DFT results

- 2nd intermediate of In-Sb scission in InSb wet etching (etchant HCl, water solvent, cluster model In(OH)2(H2O)-SbH2), 3 further explicit waters, etchant at 1 mol/L, its parts already together, a path on which the metal first binds the new group; at this point: with the bond whole and a new group other than water on the metal: ωB97M-V/SMD//B3LYP-D4 Wiberg bond order of the new In–Cl bond 0.61